Compound, Case, Method, HOMO level [eV], LUMO level (possibly a diffuse orbital) [eV], Continuum solvation energy [kJ mol⁻¹], Total dipole moment (COM origin) [D]
[Ge(C6H5O)(OH)5]²⁻ anion in water, "octahedral, singlet, ligand bound by 1 phenolic O; ligand, in any protonation state: phenolate", ωB97M-V/SMD//B3LYP-D4 with no outer waters, -8.031, 0.894, -875.4, 9.80
[Ga(C5H10NO2S)(H2O)4]²⁺ dissolved in water, "octahedral, singlet, ligand bound by 1 amine N and 1 carboxyl O; ligand, in any protonation state: L-methioninate", ωB97M-V/SMD//B3LYP-D4 with no outer waters, -9.182, 0.261, -1002.3, 26.16